DFT results

r²SCAN gives orthorhombic BeHg3Te2S2 (Amm2) (remark: doubtful: the cell and its end members may not have kept one structure) a formation energy referenced to the Amm2 phases of BeHg3Te4 and BeHg3S4 of 55.05 meV/atom.